Compound, Symmetry, System, Method, Remark, Result
Na14Mg2Te9, No. 147, Vac_Mg center, r2SCAN+rVV10 with HSE06 band edges, further charges may be stable, no. of unpaired electrons for defect charge +2 0.00; no. of unpaired electrons for defect charge -1 1; no. of unpaired electrons for defect charge -2 0.00
C7H14N2O4, No. 2, "F_O center, crystallographic site 2i, (x, y, z) = (0.37, 0.53, 0.31)", r2SCAN+rVV10 with HSE06 band edges, -, no. of unpaired electrons for defect charge +1 0.00; no. of unpaired electrons for defect charge 0 1; no. of unpaired electrons for defect charge -1 0.00
CsKZrS3, No. 15, Vac_K center, r2SCAN+rVV10 with HSE06 band edges, further charges may be stable, no. of unpaired electrons for defect charge +3 0.00; no. of unpaired electrons for defect charge +1 0.00; no. of unpaired electrons for defect charge 0 1; no. of unpaired electrons for defect charge -1 0.00
B-Nb2O5, C2/c, interstitial O, r2SCAN with HSE06 band edges, further charges may be stable, no. of unpaired electrons for defect charge +2 0.00; no. of unpaired electrons for defect charge +1 1; no. of unpaired electrons for defect charge 0 0.00; no. of unpaired electrons for defect charge -2 0.00
LiPrO2, No. 14, "N_O center, crystallographic site 4e, x/a = 0.41, y/b = 0.24, z/c = 0.98", r2SCAN with HSE06 band edges, -, no. of unpaired electrons for defect charge +3 2; no. of unpaired electrons for defect charge +2 1; no. of unpaired electrons for defect charge 0 1; no. of unpaired electrons for defect charge -1 0.00
BeCN2, No. 119, Al_Be center, r2SCAN with HSE06 band edges, -, no. of unpaired electrons for defect charge +1 0.00; no. of unpaired electrons for defect charge 0 1
CdZnS2, No. 33, "F_S center, Wyckoff site 4a, x = 0.07, y = 0.61, z = 0.64", r2SCAN with HSE06 band edges, -, no. of unpaired electrons for defect charge +1 0.00; no. of unpaired electrons for defect charge 0 1; no. of unpaired electrons for defect charge -1 0.00
aragonite (CaCO3), -, Li_Ca center, r2SCAN with HSE06 band edges, further charges may be stable, no. of unpaired electrons for defect charge 0 1; no. of unpaired electrons for defect charge -1 0.00